r2SCAN on r2SCAN+rVV10 geometries run on NH2-terminated α-cristobalite SiO2(101) (4.9 NH2/nm²), surface N atom (bonded to H and Si, and to Si of the adsorbate; level with the adsorbate-free surface's top heavy atom) beside the adsorbed product of the step N-H* + SiMe3(NMe2) → N-SiMe3* + HNMe2, surface coverage 0.61 nm⁻² (remark: one of several forms of this termination; the surface is metastable, as it has a lower form; the product may have lower forms) finished: Bader atomic charge q(N) in the electronic ground state = -2.00 e, Bader charge on N in the core-hole state, including the charge of the hole = -1.57 e
r²SCAN run on Al2O3 (amorphous) contacted on both sides by TiN(001), N atom (bonded to 5 Ti at 2.08 to 2.27 Å and 1 Al at 2.25 Å; in the electrode's outer plane) in a stack (remark: one small model of the interface; the stack has a lower, rebuilt form) finished: net atomic charge of N from Bader analysis of the ground state = -1.89 e